Calculated properties

Lu4HfTl3 [I4/mcm] was studied in DFT (r2SCAN), where its magnetization M equals 0.08 μB/atom.